With LDA, we obtain for the (100) surface of TiV5 (space group Cmmm) (10.8 Å film) (remark: doubtful: it includes the strain energy of another functional's geometry) a specific surface energy of 2.51 J/m^2.
With r2SCAN+D3(BJ)-ATM+SOC, we obtain for a neutral gallium-on-copper antisite defect (next to 7 Cu, 4 Ga and 1 Ge) in Cu<sub>4</sub>GaGe (space group C2/m) (24 atoms per supercell) a density of states N(E) averaged over approximately E<sub>F</sub> ± 0.4 eV of 0.214 states/eV per atom.